Computed values

We ran rev-vdW-DF2 on volume self-diffusion in molybdenum (remark: the same calculation in r2SCAN missed its lab check) and found that its migration barrier of the Mo self-interstitial is 0.05 eV.